Formula; Space group; Method; Remark; E − E(P3̄m1) [meV/atom]
Sr₃As₂; Fdd2; HISS; doubtful: it includes the strain energy of another functional's geometry; 65.15
Zn₂InSb₂; I4/mmm; sX-LDA; doubtful: it includes the strain energy of another functional's geometry; 88.93
Ge₃Sn₄; C2/m; AM05; doubtful: it includes the strain energy of another functional's geometry; 11.24